First-principles data

BaCaLi3N4P in P-1 by r2SCAN → crystallographic density Dx 3.96 g/cm³, E_compound − E_competing phases -21 meV atom⁻¹, cohesive energy (E_coh) 4.14 eV/atom
Fe3Mn3N7Os in R3 by r2SCAN → crystallographic density Dx 6.60 g/cm³, E_compound − E_competing phases 136 meV atom⁻¹, cohesive energy (E_coh) 4.85 eV/atom, density of states at the Fermi energy 0.47 per eV per atom
CaCl2 in Pa-3 by r2SCAN → crystallographic density Dx 2.38 g/cm³, E_compound − E_competing phases 20 meV atom⁻¹, cohesive energy (E_coh) 4.26 eV/atom; vs experiment: CaCl2 (Pnnm): density 2.2 g/cm³ (given as relative density), cohesive energy 1217.4 kJ/mol (298.15 K, enthalpy of atomisation at 298 K)
Al4As3BeSbTe in Cm by r2SCAN → crystallographic density Dx 4.08 g/cm³, E_compound − E_competing phases 37 meV atom⁻¹, cohesive energy (E_coh) 3.64 eV/atom